NbO2 (I41/a), -0.75% biaxial strain in the (001) plane; MACE-MPA-0 (machine-learned potential); atomic volume: 12.1 Å³ per atom